r2SCAN+rVV10 gives Br substituting for I (site 3 of 3) in GaI2 in Cm (1 in 16) a substitutional energy of -0.4 eV. r2SCAN predicts that substitutional Mg on the In site in Ba2In2O5 in C2/m (1-in-8 replacement) has a total magnetic moment per cell of 1 μ_B and a largest local spin magnetic moment μ_spin of 0.704 μ_B. SevenNet-0 (machine-learned potential) gives ordered SrHf0.5Zr0.5O3 in P4/m an E_form of -3.3 eV atom⁻¹. r2SCAN predicts that the (110) surface of Nb3In in P4/mmm (7.2 Å film) has an E_surf of 1.9 J/m^2. r2SCAN predicts that substitutional Cd on the Pd site (next to 8 Pd and 4 Sn) in Pd2AgSn in P4/mmm (1-in-16 replacement) has a N(E) within ~0.4 eV of E_F of 0.451 states/eV per atom. PET-MAD-S 1.6 (machine-learned potential) predicts that a neutral vacancy on the Ca sublattice (next to 8 Ca and 6 In) in Ca4In3 in R-3 (in the indium-rich limit, using a cell of 28 atoms) has a ΔE_f of -0.6 eV. r2SCAN predicts that the (110) surface of ZrTa3Ga2 in Fmm2 (8.9 Å film) has a nearest-neighbor distance averaged over all atoms of 2.679 angstrom, a z_max − z_min of the slab's atomic positions of 7.268 angstrom and a shortest interatomic contact of 2.593 angstrom. r2SCAN predicts that Sb2TaVO8 in Cm has a V–neighbour distance averaged over the 2 closest atoms of 1.714 angstrom and a Ta–neighbour distance averaged over the 2 closest atoms of 1.879 angstrom. WC predicts that the (100) facet of MgCdZn4O6 in C2/m (film thickness 19.5 Å) (remark: doubtful: it includes the strain energy of another functional's geometry) has an E_surf of 1.2 J/m^2. HISS predicts that a film with its surfaces parallel to the (100) planes of BaZnTiSe4 (slab thickness of about 12 Å, indexed in the ordered cell, Se atoms nearest the surface replaced with Te) has an electron affinity (EA) of 3.9 eV. r2SCAN predicts that substitutional In on the Si site (3-fold site) in Yb3Si5 in P31m (1-in-15 replacement) (remark: doubtful) has a substitutional energy of 1.2 eV. HSE06 predicts that substitutional N on the O site (site 3 of 9) in La3YSc2O9 in Cm (1-in-27 replacement) (remark: doubtful) has a calculated max. energy gap near E_F of 2.489 eV. vdW-DF-C09 predicts that Cs2NiBr5 in I4mm has a harmonic mean of the directional hole effective masses of 1.430 m_0 and a largest local spin magnetic moment μ_spin of 0.663 μ_B. PET-OMat-S (machine-learned potential) gives P substituting for As in Hf6MnAs2 in P-62m (1 in 6) a substitutional energy of -0.4 eV. vdW-DF3-opt2 gives the (10-10) facet of MgZn2F6 in P-31m (film thickness 17.7 Å) an electron affinity (EA) of 3.8 eV. HSE06 gives the (110) facet of SrV3O8 in C2/m (film thickness 14.0 Å) (remark: doubtful: it includes the strain energy of another functional's geometry) an E_surf of 1.0 J/m^2. HSE06+D3 gives ordered BiSbS1.5Te1.5 in P2/m a calculated lowest direct bandgap of 0.435 eV. LAK gives the (110) facet of ordered Mg0.5Hg0.5Se in I-42d (film thickness 10.6 Å) an IP of 6.1 eV. LDA gives the (11-20) surface of CdBiSb in P3m1 (12.8 Å film) a N(E) within ~0.2 eV of E_F of 0.471 states/eV per atom. PBEsol+SOC predicts that the (110) surface of IrCoGe2 in P4/mmm (4.1 Å film) has a N(E) within ~0.2 eV of E_F of 0.992 states/eV per atom, a largest local spin magnetic moment μ_spin of 0.982 μ_B and a largest magnitude of the atomic orbital moment μ_L of 0.059 μ_B. TPSS gives a neutral Sn-on-Ir antisite defect (site 2 of 3) in Ca2Ir4Ga3Sn in P-4m2 (pure-element reservoirs, 30-atom supercell) (remark: doubtful: it includes the strain energy of another functional's geometry) a ΔE_f of 1.0 eV. PBEsol gives substitutional In on the Sn site in Cu2Sn in P4/nmm (1-in-8 replacement) a substitutional energy of 0.2 eV. r2SCAN gives the (110) facet of Ti4Ru5Si in P4/mmm (film thickness 8.6 Å) an E_surf of 2.5 J/m^2. PBEsol predicts that Mg substituting for Si in cubic CaSiO3 perovskite in Pm-3m (1 in 8) (remark: doubtful: the cell's symmetry or starting geometry may have kept it from a lower structure) has a calculated E_gap (HOMO-LUMO) of 0.000 eV. LDA gives the (110) surface of FeZn2 in I4/mmm (7.3 Å film) a net magnetization of 0.8 μB/atom. HSE06 predicts that LaPdIn2 in Cmcm has a calculated band gap of 0.0 eV. PBEsol predicts that a neutral Ta-on-Ti antisite defect in ordered Zr0.5Ti0.5TaN2 in Pmm2 (pure-element reservoirs, 32-atom supercell) has a ΔE_f of 1.2 eV. TM predicts that Lu substituting for V in AlB2-type VB2 in P6/mmm (1 in 8) has a N(E) within ~0.4 eV of E_F of 0.381 states/eV per atom. r2SCAN predicts that a neutral vacancy on the Al sublattice (site 2 of 6) in Ti4NiAgAl6 in Imm2 (24-atom simulation cell) has a spin polarization P close to the Fermi level of -5.10 % and a largest local spin magnetic moment μ_spin of 0.742 μ_B. OFR2 gives a neutral Mo-on-vanadium antisite defect in VMo3Ga2C2 in P3m1 (32-atom simulation cell) a N(E) within ~0.4 eV of E_F of 0.600 states/eV per atom. PBEsol predicts that a neutral Sr vacancy (site 2 of 2) in Sr2RhZn in R3m (28-atom cell, from the pure elements) has a ΔE_f of 2.2 eV. AM05 gives BaCuBiTe3 in P-1 a calculated max. energy gap near E_F of 0.447 eV and a calculated E_gap (HOMO-LUMO) of 0.447 eV.